RPBE gives a near-interface Ga dangling bond backed by three N, SiO2 on the polar faces of GaN (0.7 Å into the GaN from interface 1, the Ga face, (0001), of GaN against SiO2, total charge 0, reaction: among the atoms of Ga-H + NH3, a step that breaks Ga-H and N-H and forms Ga-N and H-H) (remark: one path at one site in one model; not checked against measurements) an energy of the final state relative to the initial state of 1.18 eV.